First-principles data

La3Co3Ni3As5P in P2, far pair
functional: r²SCAN+rVV10
remark: doubtful: the reference from which the result counts may be unsound
interaction energy of the pair (negative for attraction): 0.158 eV